Simulation summary

non-crystalline SiO2 with 4.1 surface OH groups per square nanometer, reaction OH* + OctPO3H2 → C8H18O3P* + H2O (OctPO3H2 = octylphosphonic acid), 2.90 nm² supercell by r2SCAN+rVV10 (remark: one patch of a glass that a learned potential made; the slab has a lower form) => d(Si–O) of the new bond in the product 1.64 Å
Si(100)-(2×1), with one H on each dimer atom, etch step (*Ge)(*Si)(*SiH)SiH + H2O2(g) → (*Ge)(*Si)SiH(OH) + *SiH(OH) (H2O2 breaking the Si-Si dimer bond; Ge in place of one of the site's Si neighbours), 1.18 nm² cell by r2SCAN+rVV10 => length of the new Si-O bond in the product (shorter of two) 1.63 Å, length of the new Si-O bond in the product (longer of two) 1.68 Å
H-covered Si0.5Ge0.5(100) surface (2×1, 1 H on each dimer atom), etch step (*Ge)2(*GeH)Si(OH) + H2O(g) → (*Ge)(*GeH)Si(OH)2 + *GeH (H2O breaking the Si-Ge back bond), Si center, neighbors before reaction O (1.66 Å), Ge (2.39 Å), Ge (2.39 Å) and Ge (2.46 Å), scission of the 2.39 Å bond, 1.22 nm² cell by r2SCAN+rVV10 (remark: one random arrangement of the alloy) => d(Si–O) of the new bond in the product 1.65 Å, d(Ge–H) of the new bond in the product 1.54 Å